Gd3NbO7 (C2221), (110) surface, ending in O over O, O and O, from the bulk band edges | r2SCAN | electron affinity: 3.5 eV